Ru [P63/mmc], Mo-N pair (Mo on Ru's site and interstitial N), 96-site supercell by RPBE on rescaled r²SCAN geometries (remark: not checked against measurements) -> binding energy of the lowest-energy configuration found (positive = attractive) 0.391 eV
one Zr atom on free-standing monolayer 1T-ZrS2 with two S vacancies, one in each face and as close as they can be by rev-vdW-DF2 on r²SCAN+rVV10 geometries (remark: the same calculation in r2SCAN+rVV10 missed its lab check; the empty opening is metastable) -> −ΔE_ads at the most stable site, relative to the free atom 6.73 eV, saddle-point energy for passing through, measured from the free-atom limit -4.46 eV, energy at the most stable site relative to an adatom on the pristine sheet -0.76 eV, energy relative to an adatom on the pristine sheet at the transition state for passing through 1.50 eV